Calculated properties

Q: What does PBE+D4 give for Mg₅SSe₃Te in Imm2, orthorhombic?
A: The calculated energy gap is 1.8 eV.

Task: estimate the DFT-PBEsol result for orthorhombic perovskite LaScO₃(001) (8.5 Å thick film).
Answer: valence band maximum below the vacuum level 5.7 eV